Relaxed structures from a DFT study of these cases:
- P on Si's site with added H near the interface of SiO2 on Si(001)
- P on Si's site near the interface of SiO2 on Si(001)

They can include metastable forms and reference structures, such as a clean host or a free molecule. Learned potentials proposed many of the starting structures, and made any amorphous part.

A periodic cell (H7O86PSi165), relaxed in r2SCAN:
259
Lattice="12.1738 0 0 0 12.1738 0 -0.3008 0.1299 29.8115" pbc="T T T"
O 5.98 6.07 0.101
Si 9.358 11.249 0.115
O 3.812 1.391 0.208
Si 2.467 8.952 0.401
Si 2.263 0.925 0.536
O 10.414 10.083 0.472
Si 4.493 5.552 0.639
Si 11.733 7.679 0.627
Si 7.113 10.566 0.627
Si 5.291 1.925 0.693
Si 11.907 3.908 0.725
Si 7.467 6.614 0.674
Si 9.561 3.281 0.891
O 9.883 0.297 1.022
Si 2.323 10.983 1.677
Si 3.52 7.34 1.819
Si 6.113 0.082 1.919
Si 1.114 2.435 1.943
Si 7.204 8.588 1.929
Si 10.908 9.431 1.918
Si 8.414 4.962 2.035
Si 12.102 5.868 1.976
Si 4.823 3.736 2.07
Si 9.661 1.395 2.22
Si 4.172 11.562 3.141
Si 5.325 8.009 3.236
Si 0.511 10.421 3.157
Si 2.916 3.142 3.31
Si 1.763 6.643 3.252
Si 9.039 9.094 3.327
Si 7.801 0.691 3.432
Si 11.581 1.787 3.447
Si 6.642 4.282 3.41
Si 10.248 5.558 3.382
Si 1.118 8.552 4.533
Si 3.54 1.221 4.555
Si 5.987 6.178 4.637
Si 4.747 9.804 4.623
Si 10.873 3.683 4.69
Si 2.359 4.919 4.716
Si 8.437 10.962 4.666
Si 12.12 12.112 4.718
Si 7.199 2.48 4.789
Si 9.647 7.345 4.756
Si 1.775 0.612 6.012
Si 5.322 1.833 6.017
Si 0.516 4.31 6.043
Si 4.194 5.531 6.033
Si 11.517 7.976 6.013
Si 2.921 9.16 5.964
Si 6.587 10.368 6.006
Si 10.255 11.561 6.043
Si 9.06 3.076 6.075
Si 7.793 6.735 6.054
Si 9.661 1.234 7.394
Si 1.137 2.457 7.362
Si 4.764 3.677 7.374
Si 8.419 4.905 7.411
Si 12.093 6.14 7.385
Si 3.551 7.357 7.368
Si 7.192 8.557 7.402
Si 10.873 9.76 7.413
Si 2.349 10.969 7.375
Si 5.971 12.192 7.375
Si 7.807 0.644 8.722
Si 11.49 1.858 8.736
Si 2.947 3.081 8.737
Si 10.262 5.525 8.742
Si 1.742 6.729 8.744
Si 4.158 11.573 8.75
Si 6.583 4.275 8.75
Si 5.367 7.945 8.756
Si 9.033 9.142 8.758
Si 0.524 10.4 8.755
Si -0.081 0.059 10.117
Si 3.549 1.249 10.092
Si 7.206 2.46 10.106
Si 10.892 3.694 10.095
Si 2.358 4.9 10.109
Si 5.955 6.098 10.116
Si 9.629 7.308 10.129
Si 1.115 8.553 10.089
Si 4.765 9.763 10.12
Si 8.42 10.997 10.076
Si 9.048 3.099 11.435
Si 6.598 10.413 11.444
Si 10.241 11.613 11.431
Si 1.739 0.67 11.491
Si 5.367 1.857 11.458
Si 0.557 4.275 11.473
Si 4.147 5.498 11.524
Si 7.782 6.693 11.473
Si 11.475 7.927 11.455
Si 2.93 9.129 11.458
Si 9.648 1.279 12.781
Si -0.039 6.101 12.81
Si 7.175 8.567 12.76
Si 10.821 9.768 12.761
Si 2.322 10.965 12.773
Si 5.979 12.228 12.827
Si 1.168 2.49 12.911
Si 4.761 3.647 12.87
Si 8.399 4.868 12.853
Si 3.502 7.332 12.88
Si 10.29 5.53 14.104
Si 5.368 8.007 14.14
Si 8.976 9.198 14.107
Si 0.487 10.334 14.091
Si 4.13 11.553 14.14
Si 7.815 0.754 14.153
Si 11.449 1.87 14.17
Si 3.014 3.024 14.347
Si 6.568 4.234 14.252
Si 1.713 6.663 14.306
Si 6.075 6.219 15.423
Si 9.741 7.405 15.409
Si 8.371 11.07 15.422
Si -0.118 12.156 15.43
Si 10.763 3.696 15.486
Si 3.577 1.094 15.645
Si 1.07 8.56 15.555
Si 4.78 9.789 15.562
Si 7.117 2.399 15.739
Si 2.577 4.916 15.71
H 11.942 4.029 16.313
Si 7.987 6.611 16.646
Si 10.272 11.415 16.732
Si 1.76 0.109 16.82
Si 2.839 9.362 16.834
Si 6.46 10.932 16.776
Si 8.84 3.56 16.872
Si 11.273 8.451 16.851
Si 5.537 1.04 16.996
Si 4.467 5.661 16.973
O 8.276 5.079 17.155
O 10.725 9.928 17.259
O 2.31 10.826 17.342
H 4.93 4.428 17.685
O 0.576 5.719 17.726
H 10.019 0.111 17.911
P 1.848 4.744 17.915
O 7.847 7.639 17.907
O 1.245 0.779 18.216
O 3.082 8.419 18.168
O 6.943 10.19 18.174
O 1.105 3.355 18.324
O 11.371 7.777 18.335
O 9.239 3.084 18.393
Si 4.2 7.329 18.657
Si 7.063 8.706 18.822
O 10.424 5.414 18.937
Si 11.745 6.315 18.863
O 5.557 8.158 19.004
Si 1.63 2.034 19.136
Si 4.671 1.3 19.221
O 3.238 2.105 19.302
Si 9.71 4.108 19.566
O 4.426 11.969 19.824
O 3.768 6.743 20.137
O 5.674 2.119 20.197
O 0.389 6.332 20.23
O 7.883 8.82 20.208
O 8.462 4.626 20.432
O 0.827 1.907 20.53
O 10.803 3.362 20.46
H 2.18 11.028 20.556
O 6.116 5.722 20.777
O 8.046 1.482 21.09
H 2.44 7.917 21.119
O 8.732 11.146 21.133
Si 3.511 11.368 21.051
O 10.62 0.842 21.18
Si 11.558 2.168 21.215
Si 4.751 6.351 21.384
Si 6.594 2.036 21.524
Si 7.319 4.929 21.509
Si 8.138 9.701 21.541
Si 9.129 0.432 21.671
Si 0.544 6.953 21.707
O 4.199 10.055 21.693
O 1.749 8.02 21.784
O 6.766 3.53 22.118
O 11.34 7.688 22.089
O 3.401 0.339 22.195
O 5.114 7.677 22.224
O 4.038 5.23 22.303
O 6.726 9.832 22.305
O 9.196 9.043 22.55
Si 5.254 9.242 22.596
O 5.903 1.089 22.654
O 11.783 2.658 22.738
O 0.764 5.675 22.671
O 7.818 5.855 22.744
Si 4.369 1.136 23.209
O 3.918 2.682 23.161
O 9.995 4.585 23.22
O 9.024 0.521 23.285
Si 10.398 8.255 23.255
Si 3.897 4.231 23.57
Si 11.01 3.512 23.875
Si 8.97 5.661 23.865
O 9.754 7.046 24.13
Si 1.087 5.298 24.199
O 5.004 9.427 24.195
O 2.474 4.502 24.276
O 11.292 9.17 24.254
O 11.3 0.236 24.469
Si 9.849 0.932 24.604
O 4.259 0.456 24.683
O 5.056 4.513 24.674
O 10.094 2.522 24.759
O -0.072 4.307 24.766
O 1.705 11.997 24.964
O 1.15 6.659 25.051
O 4.808 7.052 25.134
O 8.376 5.116 25.256
Si 5.446 8.502 25.454
O 7.073 8.485 25.608
Si 0.229 12.164 25.611
Si 3.097 12.281 25.758
O 9.064 0.445 25.905
Si 4.946 5.617 25.855
Si 11.188 9.39 25.864
O 9.595 9.432 26.126
O -0.234 10.764 26.324
Si 1.128 7.381 26.494
O 2.272 8.527 26.502
O 0.32 1.331 26.558
Si 8.073 9.264 26.629
O 2.917 1.4 26.728
Si 7.747 5.075 26.738
O 11.876 8.143 26.655
O 3.324 11.01 26.725
O 3.671 5.249 26.757
O 6.276 5.74 26.754
O 7.449 10.749 26.814
O 4.83 8.975 26.881
O 7.462 3.551 27.178
Si 8.268 12.094 27.186
Si 3.335 9.484 27.254
Si 1.563 1.933 27.453
O 1.75 3.554 27.613
O 1.393 6.216 27.609
O 8.732 5.878 27.749
O 7.255 1.034 27.752
Si 2.481 5.008 27.813
O 8.159 8.472 28.033
Si 7.279 2.515 28.397
O 9.314 11.733 28.364
Si 8.739 7.149 28.79
O 3.026 9.389 28.843
O 1.272 1.211 28.877
H -0.168 4.277 29.127
O 5.886 2.618 29.235
H 6.029 10.482 29.193
O 8.556 2.787 29.345
O 3.172 5.146 29.273
O 10.271 7.422 29.314
O 0.671 8.46 29.808

A periodic cell (H7O86PSi165), relaxed in r2SCAN:
259
Lattice="12.1738 0 0 0 12.1738 0 -0.3008 0.1299 29.8115" pbc="T T T"
O 0.975 8.33 0.004
O 5.98 6.076 0.102
Si 9.365 11.253 0.113
O 3.817 1.389 0.217
Si 2.47 8.954 0.406
Si 2.266 0.926 0.542
O 10.422 10.092 0.484
Si 4.492 5.557 0.64
Si 11.737 7.682 0.639
Si 7.12 10.57 0.63
Si 5.296 1.92 0.705
Si 11.914 3.912 0.735
Si 7.467 6.626 0.676
Si 9.566 3.287 0.896
O 9.88 0.31 1.013
Si 2.326 10.984 1.685
Si 3.524 7.343 1.827
Si 6.117 0.079 1.931
Si 7.206 8.595 1.938
Si 10.912 9.435 1.929
Si 1.118 2.435 1.952
Si 8.417 4.969 2.036
Si 12.107 5.871 1.988
Si 4.826 3.739 2.07
Si 9.663 1.397 2.222
Si 5.328 8.013 3.247
Si 0.518 10.419 3.171
Si 4.175 11.562 3.154
Si 2.922 3.143 3.317
Si 1.769 6.643 3.264
Si 9.043 9.096 3.336
Si 7.807 0.691 3.44
Si 6.646 4.288 3.413
Si 10.25 5.557 3.39
Si 11.583 1.784 3.453
Si 1.125 8.55 4.55
Si 3.545 1.223 4.568
Si 5.992 6.181 4.648
Si 4.751 9.806 4.638
Si 10.875 3.68 4.698
Si 2.364 4.918 4.727
Si 8.441 10.963 4.677
Si 12.123 12.111 4.729
Si 7.203 2.484 4.793
Si 9.65 7.344 4.765
Si 1.777 0.612 6.023
Si 5.329 1.837 6.029
Si 4.2 5.53 6.045
Si 11.519 7.973 6.025
Si 2.929 9.156 5.982
Si 6.593 10.371 6.021
Si 9.061 3.074 6.085
Si 0.518 4.308 6.052
Si 7.799 6.737 6.067
Si 10.257 11.559 6.057
Si 9.662 1.232 7.408
Si 1.135 2.456 7.375
Si 4.77 3.678 7.392
Si 8.423 4.903 7.422
Si 12.092 6.136 7.397
Si 3.565 7.352 7.388
Si 7.201 8.56 7.418
Si 10.872 9.755 7.427
Si 2.35 10.968 7.386
Si 5.981 12.198 7.389
Si 7.814 0.643 8.748
Si 2.947 3.08 8.748
Si 11.486 1.862 8.753
Si 6.593 4.273 8.77
Si 10.262 5.522 8.759
Si 1.744 6.727 8.751
Si 5.388 7.933 8.78
Si 9.036 9.141 8.784
Si 0.523 10.396 8.764
Si 4.164 11.573 8.754
Si -0.087 0.055 10.125
Si 3.549 1.245 10.1
Si 7.223 2.464 10.133
Si 10.885 3.693 10.121
Si 2.353 4.901 10.118
Si 1.106 8.547 10.096
Si 4.775 9.762 10.121
Si 8.427 10.997 10.109
Si 5.992 6.09 10.154
Si 9.624 7.299 10.152
Si 2.931 9.137 11.441
Si 1.732 0.663 11.492
Si 5.375 1.845 11.459
Si 9.049 3.114 11.489
Si 0.55 4.291 11.489
Si 4.154 5.497 11.518
Si 7.821 6.657 11.549
Si 11.469 7.914 11.468
Si 6.6 10.39 11.465
Si 10.248 11.628 11.468
Si 9.665 1.303 12.832
Si -0.092 6.09 12.845
Si 7.176 8.546 12.797
Si 10.816 9.759 12.768
Si 2.316 10.956 12.772
Si 5.988 12.217 12.833
Si 1.159 2.487 12.899
Si 4.785 3.648 12.855
Si 3.515 7.346 12.853
Si 8.49 4.859 12.986
Si 8.978 9.197 14.126
Si 0.488 10.298 14.091
Si 4.129 11.544 14.129
Si 7.814 0.745 14.172
Si 11.492 1.862 14.223
Si 1.705 6.706 14.242
Si 5.348 7.987 14.166
Si 3.027 3 14.296
Si 6.561 4.231 14.271
Si 10.417 5.393 14.328
Si 9.707 7.369 15.395
Si 8.359 11.062 15.448
Si -0.121 12.108 15.421
Si 5.952 6.171 15.481
Si 3.57 1.086 15.626
Si 2.53 4.921 15.59
Si 1.036 8.538 15.573
Si 4.75 9.782 15.564
Si 7.083 2.389 15.736
Si 10.953 3.341 16.006
Si 7.925 6.605 16.634
Si 1.752 0.103 16.792
Si 2.805 9.366 16.841
Si 6.428 10.92 16.782
Si 10.268 11.403 16.752
Si 8.768 3.532 16.937
P 0.768 4.321 16.921
Si 11.208 8.428 16.859
Si 5.513 1.028 16.995
Si 4.305 5.585 17.042
H 11.286 2.27 17.076
O 8.236 5.074 17.115
O 10.705 9.913 17.289
O 2.297 10.834 17.358
O 0.493 5.736 17.575
H 4.777 4.351 17.738
H 10.03 0.097 17.934
O 7.831 7.63 17.905
O 1.268 0.845 18.165
O 1.266 3.48 18.174
O 3.051 8.433 18.186
O 6.875 10.166 18.188
O 11.338 7.749 18.349
O 8.958 3.095 18.515
Si 4.134 7.318 18.672
O 10.406 5.307 18.812
Si 11.691 6.26 18.8
Si 7.024 8.68 18.819
Si 1.639 2.128 19.039
O 5.529 8.084 18.983
Si 4.647 1.328 19.21
O 3.235 2.174 19.289
Si 9.596 4.131 19.584
O 4.37 12.006 19.817
O 5.672 2.123 20.184
O 0.333 6.219 20.168
O 3.703 6.728 20.151
O 7.836 8.808 20.208
O 0.776 2.072 20.4
O 10.683 3.378 20.471
O 8.465 4.822 20.479
H 2.144 11.05 20.588
O 6.064 5.746 20.807
H 2.386 7.885 21.02
O 10.633 0.848 21.142
O 8.051 1.481 21.086
O 8.731 11.141 21.108
Si 3.481 11.403 21.059
Si 11.525 2.21 21.161
Si 4.698 6.372 21.407
Si 6.598 2.041 21.506
Si 7.281 4.982 21.544
Si 8.124 9.7 21.527
Si 9.143 0.426 21.645
Si 0.503 6.906 21.626
O 1.654 8.033 21.629
O 4.196 10.103 21.7
O 11.293 7.615 22.043
O 6.782 3.54 22.086
O 3.384 0.375 22.203
O 5.056 7.714 22.217
O 3.997 5.255 22.334
O 6.722 9.837 22.309
O 9.194 9.034 22.518
O 5.902 1.103 22.642
O 0.805 5.674 22.627
Si 5.238 9.273 22.6
O 11.774 2.689 22.685
O 7.739 5.874 22.818
Si 4.373 1.153 23.21
O 3.926 2.698 23.168
O 9.949 4.594 23.191
Si 10.389 8.231 23.22
O 9.05 0.497 23.262
Si 3.88 4.24 23.591
Si 10.988 3.529 23.827
Si 8.945 5.665 23.88
O 9.738 7.048 24.123
Si 1.08 5.308 24.169
O 11.302 9.146 24.204
O 4.998 9.446 24.201
O 2.453 4.489 24.294
O 11.328 0.256 24.443
Si 9.867 0.93 24.579
O 4.276 0.465 24.682
O 10.091 2.524 24.714
O -0.104 4.338 24.717
O 5.051 4.524 24.68
O 1.155 6.671 25.016
O 1.725 12.005 24.95
O 4.811 7.064 25.129
O 8.403 5.106 25.285
Si 5.447 8.514 25.455
O 7.075 8.494 25.599
Si 0.246 12.166 25.591
Si 11.195 9.382 25.816
Si 3.112 12.284 25.755
O 9.097 0.446 25.892
Si 4.952 5.632 25.859
O 9.603 9.433 26.08
O -0.224 10.756 26.274
Si 1.132 7.38 26.468
O 2.277 8.524 26.494
O 0.335 1.322 26.555
O 11.878 8.142 26.621
Si 8.089 9.268 26.609
O 2.93 1.399 26.73
O 6.287 5.76 26.749
O 3.328 11.008 26.72
Si 7.751 5.079 26.756
O 3.682 5.262 26.764
O 7.472 10.757 26.799
O 4.833 8.977 26.885
O 7.447 3.559 27.193
Si 8.296 12.098 27.174
Si 3.335 9.483 27.253
Si 1.574 1.931 27.454
O 1.761 3.552 27.609
O 1.388 6.211 27.58
O 7.283 1.038 27.74
Si 2.482 5.012 27.808
O 8.735 5.876 27.772
O 8.187 8.478 28.014
Si 7.288 2.511 28.404
O 9.332 11.728 28.359
Si 8.744 7.161 28.796
O 3.021 9.39 28.84
O 1.281 1.214 28.879
H -0.158 4.28 29.137
O 5.896 2.597 29.243
H 6.033 10.484 29.197
O 8.566 2.792 29.346
O 3.163 5.163 29.273
O 10.275 7.428 29.324

A periodic cell (H7O86PSi165, charge +1, net moment 1 μB), relaxed in r2SCAN:
259
Lattice="12.1738 0 0 0 12.1738 0 -0.3008 0.1299 29.8115" pbc="T T T"
O 0.969 8.332 0
O 5.976 6.078 0.099
Si 9.351 11.247 0.124
O 3.808 1.393 0.215
Si 2.463 8.954 0.405
Si 2.26 0.924 0.541
O 10.399 10.073 0.478
Si 4.49 5.557 0.635
Si 11.732 7.679 0.629
Si 7.104 10.571 0.627
Si 5.29 1.925 0.689
Si 11.899 3.911 0.725
Si 7.464 6.621 0.667
Si 9.554 3.279 0.889
O 9.88 0.287 1.042
Si 2.314 10.985 1.681
Si 3.512 7.34 1.821
Si 6.104 0.084 1.922
Si 1.105 2.437 1.943
Si 7.195 8.593 1.927
Si 10.898 9.429 1.923
Si 8.406 4.964 2.03
Si 12.093 5.869 1.98
Si 4.817 3.739 2.064
Si 9.652 1.398 2.225
Si 4.161 11.568 3.144
Si 5.314 8.015 3.235
Si 0.498 10.429 3.158
Si 2.907 3.149 3.305
Si 1.752 6.648 3.254
Si 9.025 9.1 3.33
Si 7.788 0.698 3.435
Si 6.632 4.29 3.408
Si 10.235 5.563 3.381
Si 11.57 1.796 3.451
Si 1.102 8.558 4.532
Si 3.524 1.229 4.555
Si 5.972 6.184 4.636
Si 4.732 9.809 4.623
Si 10.855 3.69 4.693
Si 2.343 4.923 4.716
Si 8.421 10.97 4.668
Si 12.104 12.119 4.72
Si 7.182 2.489 4.79
Si 9.629 7.349 4.757
Si 1.756 0.623 6.012
Si 5.303 1.843 6.018
Si 0.497 4.319 6.044
Si 4.176 5.539 6.031
Si 11.498 7.984 6.011
Si 2.901 9.169 5.96
Si 6.57 10.378 6.007
Si 10.236 11.571 6.045
Si 9.04 3.085 6.078
Si 7.774 6.743 6.054
Si 9.638 1.242 7.398
Si 1.112 2.466 7.364
Si 4.741 3.686 7.374
Si 8.396 4.913 7.413
Si 12.068 6.15 7.386
Si 3.527 7.366 7.362
Si 7.17 8.566 7.401
Si 10.851 9.768 7.412
Si 2.328 10.978 7.373
Si 5.949 12.2 7.376
Si 7.783 0.65 8.727
Si 11.463 1.873 8.742
Si 2.922 3.092 8.737
Si 10.236 5.54 8.746
Si 1.717 6.741 8.741
Si 5.338 7.959 8.749
Si 4.132 11.583 8.75
Si 6.558 4.286 8.75
Si 9.009 9.151 8.757
Si 0.501 10.412 8.751
Si 12.063 0.068 10.116
Si 3.521 1.261 10.091
Si 7.182 2.471 10.106
Si 10.86 3.711 10.103
Si 2.328 4.913 10.107
Si 5.922 6.115 10.106
Si 9.595 7.321 10.135
Si 1.086 8.565 10.085
Si 4.735 9.772 10.12
Si 8.389 10.999 10.08
Si 9.014 3.119 11.445
Si 6.566 10.411 11.449
Si 10.211 11.621 11.429
Si 1.708 0.682 11.488
Si 5.343 1.861 11.453
Si 0.528 4.295 11.477
Si 4.117 5.516 11.515
Si 7.735 6.716 11.473
Si 11.446 7.948 11.453
Si 2.895 9.147 11.456
Si 5.96 0.06 12.822
Si 9.619 1.293 12.776
Si 4.75 3.667 12.848
Si -0.071 6.125 12.813
Si 7.123 8.572 12.787
Si 10.791 9.78 12.767
Si 2.29 10.982 12.775
Si 1.134 2.504 12.907
Si 8.348 4.892 12.857
Si 3.478 7.35 12.876
Si 10.243 5.577 14.094
Si 8.94 9.209 14.106
Si 0.452 10.364 14.096
Si 4.111 11.56 14.128
Si 7.794 0.76 14.15
Si 11.421 1.88 14.178
Si 5.308 8.013 14.185
Si 3.009 3.016 14.311
Si 6.524 4.245 14.271
Si 1.672 6.734 14.305
Si 10.551 3.684 15.385
Si 9.659 7.414 15.426
Si 8.347 11.078 15.419
Si 5.96 6.199 15.48
Si 12.009 12.171 15.455
Si 3.575 1.104 15.626
Si 2.592 4.948 15.633
Si 1.032 8.617 15.592
Si 4.715 9.814 15.591
Si 7.067 2.389 15.733
Si 7.906 6.602 16.676
Si 1.734 0.21 16.794
Si 6.438 10.922 16.763
Si 10.228 11.411 16.762
H 0.048 3.501 16.884
Si 8.75 3.556 16.881
Si 11.215 8.451 16.852
Si 2.772 9.467 16.906
Si 5.522 1.011 16.993
Si 4.351 5.659 17.078
O 8.209 5.075 17.188
P 1.158 4.311 17.283
O 10.673 9.92 17.293
O 2.245 10.944 17.423
O 0.566 5.688 17.686
H 4.8 4.427 17.795
H 9.974 0.105 17.942
O 7.809 7.626 17.938
O 1.242 1.134 18.063
O 3.027 8.508 18.233
O 6.932 10.189 18.16
O 11.376 7.743 18.319
O 9.183 3.059 18.383
O 1.718 3.665 18.597
Si 4.13 7.401 18.709
Si 7.035 8.72 18.834
O 10.439 5.344 18.879
Si 11.724 6.288 18.861
O 5.519 8.18 18.997
Si 1.797 2.109 19.211
Si 4.809 1.173 19.265
O 3.354 1.902 19.468
Si 9.687 4.072 19.552
O 4.625 11.84 19.874
O 5.827 2.036 20.176
O 0.389 6.301 20.205
O 3.74 6.764 20.173
O 7.854 8.837 20.214
O 10.809 3.313 20.394
O 8.477 4.645 20.426
O 0.873 1.974 20.512
H 2.273 11.087 20.497
O 6.11 5.72 20.748
O 8.732 11.162 21.115
Si 3.601 11.328 21.06
O 10.7 0.807 21.193
O 8.167 1.538 21.157
Si 11.588 2.168 21.203
H 2.431 7.957 21.17
Si 4.758 6.342 21.396
Si 7.319 4.944 21.497
Si 8.128 9.723 21.544
Si 6.682 2.03 21.55
Si 9.199 0.415 21.692
Si 0.522 6.95 21.687
O 1.668 8.077 21.745
O 4.165 9.967 21.719
O 6.774 3.544 22.102
O 11.29 7.64 22.053
O 3.511 0.302 22.197
O 5.156 7.648 22.247
O 4.048 5.208 22.294
O 6.714 9.855 22.304
O 9.192 9.057 22.538
O 0.796 5.685 22.649
Si 5.265 9.217 22.624
O 5.985 1.095 22.683
O 11.797 2.701 22.706
O 7.811 5.871 22.729
O 3.963 2.66 23.146
Si 4.443 1.124 23.225
O 9.982 4.593 23.204
Si 10.386 8.248 23.236
O 9.085 0.449 23.303
Si 3.911 4.207 23.565
Si 11.01 3.53 23.856
Si 8.957 5.667 23.859
O 9.735 7.054 24.124
O 2.474 4.46 24.244
Si 1.108 5.295 24.181
O 11.307 9.153 24.216
O 5.021 9.414 24.216
O 11.363 0.253 24.451
Si 9.901 0.917 24.609
O 4.314 0.459 24.702
O 10.108 2.516 24.723
O -0.076 4.332 24.743
O 5.062 4.506 24.669
O 1.207 6.652 25.032
O 1.76 11.992 24.961
O 4.817 7.044 25.138
O 8.364 5.115 25.246
Si 5.464 8.486 25.477
O 7.092 8.472 25.614
Si 0.279 12.153 25.599
Si 11.211 9.378 25.83
Si 3.144 12.278 25.771
O 9.134 0.444 25.923
Si 4.948 5.606 25.856
O 9.62 9.423 26.1
O -0.201 10.748 26.285
Si 1.155 7.374 26.477
O 2.293 8.524 26.505
O 0.355 1.315 26.552
O 11.896 8.127 26.616
Si 8.101 9.264 26.618
O 2.95 1.394 26.744
Si 7.749 5.075 26.737
O 3.668 5.231 26.744
O 3.365 11.002 26.733
O 6.274 5.732 26.76
O 7.483 10.754 26.787
O 4.85 8.956 26.904
O 7.473 3.551 27.177
Si 8.297 12.096 27.181
Si 3.355 9.477 27.265
Si 1.586 1.922 27.458
O 1.758 3.544 27.616
O 1.398 6.208 27.595
O 7.271 1.034 27.727
O 8.735 5.887 27.738
Si 2.483 5 27.809
O 8.186 8.488 28.03
Si 7.283 2.508 28.389
O 9.32 11.734 28.377
Si 8.744 7.155 28.785
O 1.277 1.203 28.879
O 3.029 9.389 28.851
H -0.172 4.284 29.128
O 5.888 2.602 29.226
H 6.023 10.49 29.19
O 8.554 2.777 29.346
O 3.175 5.151 29.266
O 10.275 7.417 29.315
